Calculated properties

* BN (boron nitride) (F-43m), primary N recoil, one simulation of a primary knock-on atom with 4 bonds to boron, 0 K cell of 184 atoms, launched with 32.6 eV roughly 3° off [111] and 68° from head-on toward a bonded neighbor, launch line passing 0.2 Å from the boron atom 4.7 Å ahead: r2SCAN molecular dynamics excess potential energy over the defect-free crystal at t = 2.66 fs 4.07 eV, excess potential energy over the defect-free crystal at t = 3.74 fs 7.10 eV, excess potential energy over the defect-free crystal at t = 5.44 fs 12.72 eV, excess potential energy over the defect-free crystal at t = 8.01 fs 20.79 eV, excess potential energy over the defect-free crystal at t = 12.44 fs 24.32 eV, excess potential energy over the defect-free crystal at t = 18.43 fs 23.21 eV
* amorphous gallium-zinc oxide (5:1 Ga:Zn), O atom (bonded to 2 Ga and 1 Zn; 3.01 Å from the defect) at an O vacancy with one H 2.2 Å away (charge -1; as H on metal; the missing O was bonded to 2 Ga and 1 Zn; the metals nearest to the vacant site are Ga at 1.6 Å, Ga at 1.7 Å, Zn at 2.4 Å, Ga at 3.0 Å and Ga at 3.1 Å): LAK on r2SCAN geometries (remark: such values missed their lab check; a learned potential made the glass; metals trap two of the electrons) nuclear quadrupole coupling constant C_Q of ¹⁷O 4.90 MHz
* C on Si's site near the interface of SiO2 on the polar faces of 4H-SiC, 2.1 Å into the amorphous SiO2 from interface 1, the Si face, (0001), of 4H-SiC against SiO2, at a site bonded to 4 O: HSE06 hybrid DFT (remark: one site in one model; this method missed its lab check) isotropic HFCC (17O) of the atom with the largest spin population, charge state +1 -39.0 MHz
* Pb on Ga's site in free-standing monolayer GaS: HSE06 hybrid DFT (remark: such sites, shapes and spins missed their lab check) M_tot (spin only, q = +1) 0.0 μ_B, d_min(Pb–S) in charge state +1 2.57 angstrom, q_Bader(Pb), charge state +1 0.83 e, M_tot (spin only, q = 0) 1 μ_B, d_min(Pb–S) in charge state 0 2.63 angstrom, q_Bader(Pb), charge state 0 0.80 e
* amorphous multicomponent oxide with In, Ga and Zn cations in a mole ratio of 2:1:3, In atom (neighbours O at 2.18, 2.20, 2.21, 2.23 and 2.33 Å; H at 1.89 Å; nearest metal Zn at 2.99 Å; 1.89 Å from the defect) at an O vacancy holding one H (charge +1; as H on metal; the missing O was bonded to 3 In; nearest metals In at 2.1 Å, In at 2.2 Å, In at 2.6 Å, Ga at 2.7 Å and Ga at 3.2 Å): r2SCAN meta-GGA (remark: not checked against measurements; a learned potential made the glass; without the cell's charged background, about 0.2 eV higher per unit of positive charge; with the core hole its sign may differ) initial-state indium 1s core-electron binding energy minus its mean value in the film without defects 0.49 eV, change in the atom's initial-state In 1s binding energy on introducing the defect 0.34 eV
* adsorbate-free Cu (100) facet, surface Cu atom (bonded to H and 8 Cu, and to Ge of the adsorbate; 0.1 Å above the adsorbate-free surface's top heavy atom; one of 3 alike) beside reacted GeH4 (split into GeH3 (on Cu) and H (on Cu)), coverage = 0.99/nm2: r2SCAN+rVV10 (remark: other products may be lower) bonded Cu–H distance 1.65 angstrom, lower end of the Cu–Cu bond-length range 2.45 angstrom, upper end of the Cu–Cu bond-length range 2.73 angstrom, distance from surface Cu to the bonded Ge atom of the adsorbate 2.48 angstrom
* aqueous-phase F⁻ attack that cleaves the Si–N bond of the SiN_x model cluster Si(NH2)3-NH2, 4 additional explicit H₂O, etchant at 1 mol L⁻¹, associative reaction path: ωB97M-V/SMD//B3LYP-D4 (remark: this method missed its lab check) free energy of the third transition state (Si-N bond breaking) with respect to the isolated reactants at 25 °C 46.9 kJ mol⁻¹, relative Gibbs energy of the post-reaction complex (25 °C, separated reactants as zero) -17.3 kJ mol⁻¹
* diamond (carbon), aluminum–aluminum defect pair (Al_{C}–Al_{C}), charge 0, atom: Al with 9 C at 1.77 to 2.15 Å and 1 Al at 2.21 Å, part of the defect: HSE06 ΔSCF on r2SCAN geometries (remark: such values missed their lab check, which had only other elements; one k-point can split like atoms by about 0.3 eV) Al 2p binding energy minus that of aluminum substituting for carbon in charge state -1 4.38 eV
* reaction Ti(C6H6)2* → Ti(cyclo[CCHCHCHCHCH])(C6H6)* + H* on Si-terminated C54-TiSi2(111) precovered with 1.7 C6H6 per nm², supercell area of 1.82 nm²: optB88-vdW//rev-vdW-DF2 (remark: the same calculation in rev-vdW-DF2 missed its lab check on clean surfaces' barriers; the barrier may be too low, as DFT didn't follow the whole path; any barrier to entering the layer is left out) TS energy vs. gas-phase reactant -0.80 eV
* fluorine-passivated Si0.5Ge0.5(100)-2×1 surface with a single F bonded to every dimer atom, etch step (*Si)GeF3 + *Ge-F → *Si + *Ge + GeF4(g) (GeF4 leaving, with a neighbour's F; once the site has reacted with 2 F2), at the Ge that starts bonded to F at 1.70, F at 1.76, F at 1.76, F at 2.27 and Si at 2.37 Å, whose 2.37 Å bond breaks, 1.22 nm² cell: r2SCAN+rVV10 (remark: this method missed its lab check on barriers; a higher saddle may lie on the way; one random arrangement of the alloy; the saddle covers only a later part of the step) energy barrier 1.70 eV, effective activation energy Ea,eff (largest rise from any state to any subsequent state, desorption included) 1.77 eV
* the aqueous oxidation of the Si-Si bond of SiH(OSiH3)2-SiH3 (a cluster model of silicon's native oxide) by H2O2 with NH3, 3 further explicit waters, etchant at 1 mol/L, its parts already together, multistep oxidation: B3LYP-D4/C-PCM (remark: this method missed its lab check; rough, as its top isn't a saddle) ΔG at 25 °C from the lower to the upper of the two points defining the ωB97M-V barrier 51.4 kJ mol⁻¹
* CuAu-I ordered In0.5Ga0.5As (P-4m2), silver-on-gallium substitution (Ag_{Ga}), alloy with ordered site occupancies, energetically preferred defect structure taken separately for each charge: DD-r2SCAN (remark: the spin is unsure; not checked against measurements) Ω_rel at q = 0 4.7 Å³, slope of the defect formation energy versus biaxial strain in the (001) plane (tensile positive) for charge state 0 -131 meV/%, ∂E_f/∂ε under uniaxial stress along [100] (tetragonal cell, tensile ε positive), q = 0 -64 meV/%
* 3C-carborundum, molybdenum-on-silicon substitution (Mo_{Si}), 3C polytype, charge +1, spin 1/2, about D2d symmetry, nucleus: Si with 4 C at 1.88 to 1.89 Å, 4.36 Å from the atom with the most spin, mean of 4 alike: DD-PBE0 on HSE06 geometries (remark: the isotropic part lacks core polarization) ²⁹Si isotropic hyperfine coupling constant -1.22 MHz, silicon-29 dipolar hyperfine coupling constant (A∥ − A_iso)/2 -0.21 MHz
* entrance-channel complex of the gas-phase WOF4 + SiCl(CH3)3 → WOClF3 + SiF(CH3)3 exchange reaction, singlet state: PBE0-D3(BJ)//ωB97X-D3(BJ) (remark: not checked against measurements) H_rel (298 K, separated reactants as zero) -41.3 kJ mol⁻¹
* step Al(CH3)2Cl* + ZrBr4* → Al(CH3)2BrCl* + ZrBr3* on ZrAl3(110) (D0_23 structure, Al-terminated): harmonic transition-state theory on optB88-vdW//rev-vdW-DF2 (remark: the same calculation in rev-vdW-DF2 missed its lab check on barriers; the saddle is only one stage's, and another may be higher; a much lower path may exist; DFT didn't follow the whole path) common logarithm of the rate constant of the forward reaction in s⁻¹ per site, at 200 °C and unit coverages -4.2, common logarithm of the rate constant of the forward reaction in s⁻¹ per site, at 300 °C and unit coverages -1.1, common logarithm of the rate constant of the forward reaction in s⁻¹ per site, at 400 °C and unit coverages 1.0, 300 °C reverse rate constant per site at unit coverages, log10(k/s⁻¹) 3.5
* (-111)-oriented monoclinic HfO2 with a hydroxylated surface holding 2.3 terminal OH, 2.3 bridged OH and 2.3 H2O per square nanometre, N atom (in C8H24N4Ta; bonded to 2 C and Ta; one of 3 alike) of the adsorbed product of the step O-H* + Ta(NMe2)5 → O-Ta(NMe2)4* + HNMe2, coverage = 0.76/nm2: r2SCAN+rVV10 (remark: the product may have lower forms) bonded N–C distance 1.46 angstrom, bonded N–Ta distance 2.02 angstrom, height relative to the topmost heavy atom of the surface before adsorption 2.5 angstrom
* near-interface H_i at the GaAs(110)/HfO2 interface, 6.2 Å into the GaAs from interface 2, the lower (110) face of GaAs against HfO2, bonded to 1 As + 1 Ga at charge +1, bonded to 1 Ga at charge -1: HSE06 hybrid DFT (remark: one site in one model) total spin magnetic moment (q = 0) 1 μ_B, H–Ga bond length, the shortest bond of the H atom, in charge state 0 1.668 angstrom, intrinsic atomic orbital (IAO) partial charge of H in charge state 0 -0.07 e, largest local magnetic moment by Hirshfeld analysis, on As, charge state 0 0.35 μ_B
* N-substituted o-HfO2 (Pca2₁, polar) with N on 3.12% of anion sites and compensating vacancies on 1.56% of O sites, epitaxially matched to polar-phase (111) at -2% in-plane biaxial strain, oriented to minimize its own energy, Hf32O61N2 cell: r2SCAN meta-GGA (remark: not checked against measurements) calculated energy gap (counting any defect levels) 3.90 eV
* the aqueous cleavage of the Si-O bond of Si(OH)3-OTi(OH)3 (a cluster model of a silicate of Ti) by OH⁻, 3 further explicit waters, etchant at 1 mol/L, associative path: ωB97M-V/SMD//B3LYP-D4 (remark: this method missed its lab check; includes the metal's uptake of water; the metal may hold too few waters; forms with a further bridge, which can be much lower, were left out) electronic energy change from the isolated reactants to the first TS (silicon–oxygen bond formation and hydrogen transfer) -83.7 kJ mol⁻¹
* single silicon atom on the (111) face of rhodium: RPBE (remark: the same calculation in r2SCAN+rVV10 missed its lab check on barriers) Ed (hopping, easiest direction) 0.304 eV
* attack by H2O2, with retention of its O–O bond, that ruptures the Y–O bond of an Y(OH)F(H2O)-OY(OH)2(H2O) cluster representing Y2O3 in aqueous medium, 3 additional explicit water molecules, 1 M etchant, pathway in which the metal first binds the incoming group: ωB97M-V/C-PCM//B3LYP-D4 (remark: this method missed its lab check; includes the metal's uptake of water; the metal may hold too few waters; forms with a further bridge, which can be much lower, were left out) ΔGRC relative to isolated reactants (T = 25 °C) -133.2 kJ mol⁻¹, activation free energy ΔG‡ from the isolated reactants to TS1 at 25 °C (H transfer with formation of the Y-O bond) -115.2 kJ mol⁻¹, ΔG(INT) relative to isolated reactants (bond unbroken, new metal-bound group other than H₂O, T = 25 °C) -163.2 kJ mol⁻¹, ΔG of TS2 vs. separated reactants (Y–O cleavage, 25 °C) -105.7 kJ mol⁻¹, relative Gibbs energy of the post-reaction complex (25 °C, separated reactants as zero) -121.0 kJ mol⁻¹
* Ni2Al3 (P-3m1), interstitial phosphorus diffusion, direction of highest diffusivity, parallel to the (001) plane, at equilibrium P replaces one Al and pushes it off its site: PBEsol + harmonic transition-state theory on rescaled r2SCAN geometries and vibrations (remark: not checked against measurements; one saddle of the network is mostly a move of host atoms, with an assumed prefactor; most of the impurity would be trapped at vacancies, so a measured diffusivity would be lower) log10 of the diffusion coefficient in m²/s at 100 °C -17.7, log10 of the diffusion coefficient in m²/s at 400 °C -12.6, log10 of the diffusion coefficient in m²/s at 800 °C -10.3, activation energy for diffusion from the Arrhenius slope at 400 °C 0.83 eV, log₁₀[D₀/(m² s⁻¹)] at 400 °C -6.4
* the reaction CCHCHCHCCHCHC* → CHCHCCHCHC* + CHC* on Pt(111): rev-vdW-DF2 C···C distance in the TS, breaking bond 2.41 angstrom, modulus of the imaginary harmonic frequency of the transition structure on a rigid slab 285 1/cm, net atomic Bader charges summed over the adsorbate in the transition state -0.40 e, ZPVE correction to the forward barrier height -0.11 eV
* single interstitial Sb atom in a-Pd80Si20, initially placed in the largest voids and relaxed, averaged over sites: r2SCAN meta-GGA (remark: a learned potential made the glass) net Bader charge on Sb at the saddle point of the lowest-barrier jump 0.70 e, VB(Sb) at the TS of the lowest-Ea hop 16.7 Å³, magnetic moment on Sb at the transition state for the lowest-energy-barrier hop 0 μ_B, nearest-neighbor distance of Sb at the saddle point of the lowest-barrier hop 2.51 angstrom
* gas-phase ion-pair formation e⁻ + MgCpCl → MgCl⁺ + Cp⁻ + e⁻: PBE0-D3(BJ)//ωB97X-D3(BJ) (remark: not checked against measurements) reaction threshold energy from thermochemistry at 0 K 9.56 eV
* amorphous In-Ga-Zn oxide (In:Ga:Zn = 2:1:1), O atom (bonded to 4 In; 3.34 Å from the defect) at an O vacancy (charge 0; the missing O was bonded to 1 In, 2 Ga and 1 Zn; nearest metals Ga at 1.6 Å, Ga at 1.6 Å, In at 2.2 Å, Zn at 2.4 Å and In at 3.7 Å): r2SCAN meta-GGA (remark: such values missed their lab check; a learned potential made the glass; the sign means little, as η is near 1) nuclear quadrupole coupling constant C_Q of ¹⁷O 1.93 MHz, EFG tensor asymmetry 0.94
* the reaction H2O* → OH* + H* on Ir(111) precovered with 2.9 CH2CHCH2 per nm², 1.03 nm² cell: rev-vdW-DF2 (remark: this method missed its lab check on clean surfaces' barriers) forward barrier Ea,fwd, referenced to the adsorbed reactant 0.60 eV, reverse activation barrier from the separately adsorbed products 0.66 eV
* single interstitial Rh atom in a-MgAl2O4, defect charge 0, ensemble average over cells: r2SCAN+rVV10 on r2SCAN geometries (remark: not checked against measurements; a learned potential made the glass; a lower path may be missing) Em for migration 10 Å away from the lowest-energy site 2.21 eV
* Ag(111) (clean surface), ordered monolayer of the alcohol C8H18O (R-OH → RO* + ½ H2, R = octyl), molecular coverage 5.56 nm⁻², 2 per periodic cell: optB88-vdW on rev-vdW-DF2 geometries (remark: not checked against measurements; noisy by about 0.05 eV) bare-substrate work function 4.79 eV
* reaction Hdmap* → dmap* + H* on Al-terminated NiAl(100), Hdmap: 1-dimethylamino-2-propanol, dmap: 1-dimethylamino-2-propoxide: harmonic transition-state theory on RPBE//rev-vdW-DF2 base-10 logarithm of the forward reaction rate constant in s⁻¹ at 200 °C 12.0, base-10 logarithm of the forward reaction rate constant in s⁻¹ at 300 °C 12.1, base-10 logarithm of the forward reaction rate constant in s⁻¹ at 400 °C 12.2, 300 °C reverse rate constant per site at unit coverages, log10(k/s⁻¹) -1.3, log10 of the probability of reaction per surface impingement from the gas at 300 °C -4.2
* Mg-for-Ta substitution in amorphous Ta50N32O18, site average: r2SCAN meta-GGA (remark: not checked against measurements; a learned potential made the glass; sites were chosen for an easy hop of the host's atom) impurity–vacancy binding energy with a neighboring V_Ta (positive values mean attraction) 0.04 eV, difference in vacancy-mediated diffusion activation energy from Ta self-diffusion, taken as barrier difference less vacancy binding energy -1.17 eV
* monoclinic gallium sesquioxide, tin–nitrogen defect pair (Sn_{Ga}–N_{O}), charge +1, spin 1/2, on the Ga site with 6 O at a mean 2.00 Å and the O site with 3 Ga at a mean 1.87 Å, about Cs symmetry, nucleus: Ga with 4 O at 1.82 to 1.89 Å, 3.46 Å from the atom with the most spin, mean of 2 alike: HSE06 hybrid DFT nuclear quadrupole coupling constant (NQCC) of gallium-69 20.6 MHz, asymmetry parameter of the electric-field-gradient (EFG) tensor 0.50, ∫(ρ↑ − ρ↓) dV over the atom's Voronoi cell -0.001 electrons, p-projected spin magnetization within the atom's PAW sphere -0.001 electrons